| Compound | Space group | Case | Method | Result | lab value |
|---|---|---|---|---|---|
| FeIr2 | C2/m, #12 | - | r²SCAN | plasma frequency 3.60 eV; rms Fermi velocity 2.92 ×10⁵ m/s; resistivity times mean free path 12.1 ×10⁻¹⁶ Ω m²; lowest plasma frequency 3.15 eV; highest plasma frequency 3.91 eV; resistivity times mean free path along best axis 10.3 ×10⁻¹⁶ Ω m² | - |
| CrCo3 | I4/mmm | - | r²SCAN | nearest neighbours (Co–Co) 2.49 Å; nearest neighbours (Cr–Co) 2.50 Å | - |
| ordered Ga0.8Al0.2 | P4/mmm, #123 | - | r²SCAN | field gradient Vzz (Ga) -2.24 ×10²¹ V/m²; field gradient's asymmetry (Ga) 0.99; quadrupole coupling size (Ga) 9.24 MHz; highest NQR line (Ga) 5.33 MHz; field gradient Vzz (Al) -0.11 ×10²¹ V/m²; field gradient's asymmetry (Al) 0.00 | - |
| CdBrCl | R3m | - | r2SCAN+rVV10 | mean Bader charge (Cd) 1.15 e; mean Bader charge (Br) -0.53 e; mean Bader charge (Cl) -0.62 e | - |
| Y2MnCoGe2C | Cm, #8 | - | r²SCAN | resistivity times mean free path along worst axis 79.3 ×10⁻¹⁶ Ω m² | - |
| Ba5Dy8Zn4O21 | I4/m, #87 | - | r²SCAN | mean Bader basin volume (Ba) 23.0 Å³; mean Bader basin volume (Dy) 13.0 Å³; mean Bader basin volume (Zn) 9.4 Å³; mean Bader basin volume (O) 13.4 Å³ | - |
| AuSbCl6 | P-1, #2 | - | r2SCAN+rVV10 | band centre from the valence band top (filled shells, Cl 3p) -2.62 eV | - |
| Mg2Pd21P6 | Fm-3m, #225 | - | r²SCAN | interband ε2 (3 eV) 9.0; interband ε2 (5 eV) 6.0 | - |
| C20H22B2N2O14 | P-1, #2 | - | r2SCAN+rVV10 | shear modulus 9.9 GPa; Young's modulus 25.9 GPa; Poisson ratio 0.31; density 1.70 g/cm³; hydrostatic bulk modulus 16.8 GPa; universal anisotropy index 11 | - |
| Sr4AuBi2Sb2 | C2/m, #12 | - | r2SCAN+rVV10 | interband ε2 (3 eV) 13; interband ε2 (5 eV) 5.7 | - |
| ordered RuSe0.5S1.5 | P2_1, #4 | - | r²SCAN | elastic constant (C11) 398 GPa; elastic constant (C12) 59.8 GPa; elastic constant (C13) 60.6 GPa; elastic constant (C22) 397 GPa; elastic constant (C23) 59.7 GPa; elastic constant (C33) 397 GPa | - |
| K2HgSiTe4 | I-42m | - | r2SCAN+rVV10 | electron mass (in the ab plane) 0.34 m_e; electron mass (along c) 0.32 m_e | - |
| Mg2NiIr5B2 | P4/mbm | - | r²SCAN | theoretical band gap with spin-orbit coupling 0.00 eV | - |
| Rb3Pa2UAs6 | C2/m, #12 | - | r2SCAN+rVV10 | electrons per atom (filled shells, Rb 4p) 6.0; band centre from the valence band top (filled shells, Rb 4p) -11.20 eV; electrons per atom (filled shells, Pa 6d) 2.9; electrons per atom (filled shells, Pa 5f) 1.6; band centre from the valence band top (filled shells, Pa 5f) -0.61 eV; electrons per atom (filled shells, U 6d) 2.7 | - |
| PrNi4Cd | F-43m, #216 | - | r²SCAN | volume 14.9 Å³ per atom | - |
| CaTi2F10 | C2, #5 | - | r²SCAN | gap slope with pressure -0.1 meV/GPa; theoretical gap slope with log volume 0.00 eV; theoretical least direct gap slope with log volume 0.10 eV; hydrostatic bulk modulus 18.9 GPa | - |
| Ba2S3 | I4_1md, #109 | - | r2SCAN+rVV10 | shear modulus 17.7 GPa; Young's modulus 46.2 GPa; Poisson ratio 0.31; density 4.33 g/cm³; hydrostatic bulk modulus 38.1 GPa; universal anisotropy index 0.88 | density 4.13 g/cm³ (single crystal, X-ray density, X-ray diffraction) |
| Zr6GeP2 | P-62m, #189 | - | r²SCAN | states at the Fermi level per eV per atom of its element (Zr 4d) 0.34; states at the Fermi level per eV per atom of its element (Ge 4s) 0.006; states at the Fermi level per eV per atom of its element (Ge 4p) 0.042; states at the Fermi level per eV per atom of its element (P 3p) 0.042 | - |
| Ni2RhSn4 | R-3m, #166 | Mössbauer hyperfine parameters of 119Sn | r²SCAN | mean isomer shift against CaSnO3 or SnO2 1.90 mm/s | - |
| BaScPuO6 | P-31c, #163 | - | r²SCAN | electron density of states mass 16 m_e; effective density of conduction states at 300 K 1.6e+21 per cm³; distance to the next conduction band of its spin 0.00 eV; distance to the conduction bottom of the other spin 0.16 eV; hole mass 3.3 m_e; hole density of states mass 2.1 m_e | - |
| Ta4FeCo | I422, #97 | - | r²SCAN | net moment 0.00 μB per atom | - |
| HfNiAs | Pnma, #62 | - | r²SCAN | bulk modulus 179 GPa | - |
| Y3PdAl3Ge2 | P-62m, #189 | - | r²SCAN | mean Bader basin volume (Y) 15.8 Å³; mean Bader basin volume (Pd) 30.2 Å³; mean Bader basin volume (Al) 13.6 Å³; mean Bader basin volume (Ge) 30.0 Å³ | - |
| La4NiBr5 | Immm, #71 | - | r2SCAN+rVV10 | volume 30.2 Å³ per atom | - |
| TiTeSe4 | C2/m, #12 | - | HSE | theoretical least direct gap 0.65 eV; theoretical band gap with spin-orbit coupling 0.44 eV; theoretical least direct gap with spin-orbit coupling 0.57 eV | - |
| CrF5 | Pbcm, #57 | - | r2SCAN+U+rVV10 | elastic constant (C11) 20.9 GPa; elastic constant (C12) 12.5 GPa; elastic constant (C13) 13.2 GPa; elastic constant (C22) 22.3 GPa; elastic constant (C23) 12.1 GPa; elastic constant (C33) 52.3 GPa | - |
| SrBiF7 | P21/m | - | r²SCAN | electron mass (at 7° from the normal to the ab plane) 0.93 m_e; electron mass (along b) 1.0 m_e; electron mass (at 7° from a) 1.0 m_e | - |
| Y2PtAu | P2_1/m, #11 | - | r²SCAN | bulk modulus 100 GPa | - |
| Fe2RhPt8 | C2/m, #12 | - | r²SCAN | net moment 0.92 μB per atom | - |
| BaAgAl | C2/m | - | r²SCAN | resistivity times mean free path along worst axis 35.3 ×10⁻¹⁶ Ω m² | - |
| Li3RhF6 | R-3, #148 | - | r²SCAN | electrons per atom (filled shells, Rh 4d) 7.1; band centre from the valence band top (filled shells, Rh 4d) -1.84 eV; electrons per atom (filled shells, F 2p) 5.7; band centre from the valence band top (filled shells, F 2p) -4.27 eV | - |
| Na2TlMnI6 | R3 | - | HSE | theoretical band gap 0.23 eV | - |